Calculated properties

Within HSE06+D3(BJ), TiSb4 in No. 72 (on the lattice of TiBi4) is found to have a calculated band gap E_g of 0.00 eV. Ba2Si3O8 in No. 4 (+1.5% biaxial strain in the (001) plane, other dimensions held) was studied in PBEsol+D3(BJ), where its calculated band gap E_g equals 4.62 eV.